With r2SCAN+rVV10, we obtain for ZnNi2In (space group P63/mmc) a formation energy of -0.2 eV/atom.
With WC, we obtain for ordered W0.4Mo0.6C (space group P-6m2) (remark: doubtful: it includes the strain energy of another functional's geometry) a formation energy of -0.2 eV/atom.
With MS2, we obtain for Al5Ge (space group Cmmm) (remark: doubtful: it includes the strain energy of another functional's geometry) a formation energy of 0.0 eV/atom.
Calculations on Ga2Rh3Ca (space group P6/mmm) with DFT (PBEsol) yield a formation energy of -0.6 eV/atom.
With DFT (PBEsol), we obtain for Cd3CoFe2Rh3Sc3 (space group Imm2) a formation energy of -0.2 eV/atom.
Calculations on Al3AgCo2 (space group P4/mmm) with DFT (LDA) yield a formation energy of -0.5 eV/atom.
Calculations on AuNb2C (space group P6_3/mmc) with DFT (r2SCAN) yield a formation energy of -0.5 eV/atom.
With DFT (r2SCAN), we obtain for CoY2Ge3 (space group Cm) a formation energy of -0.6 eV/atom.
With DFT (r2SCAN), we obtain for HfCo3Al2 (space group P4/mmm) a formation energy of -0.4 eV/atom.
With OFR2, we obtain for VNa3S2Se2 (space group Fmm2) a formation energy of -1.1 eV/atom.
With r2SCAN+D3(BJ)-ATM+SOC, we obtain for Nb3AsN (space group Pm-3m) a formation energy of -0.6 eV/atom.
Calculations on Tl2SbBi (space group I-42d) with DFT (LDA) (remark: doubtful: it includes the strain energy of another functional's geometry) yield a formation energy of 0.2 eV/atom.
Calculations on Cd2Si (space group Fm-3m) with r2SCAN+D3(BJ) yield a formation energy of 0.2 eV/atom.
Calculations on Lu2NO (space group R-3m) with MACE-MPA-0 (machine-learned potential) yield a formation energy of -2.5 eV/atom.
With DFT (r2SCAN), we obtain for ZnRhSr (space group P-6m2) a formation energy of -0.4 eV/atom.
With rVV10, we obtain for BiCa4Te2Br (space group I4/mmm) a formation energy of -1.5 eV/atom.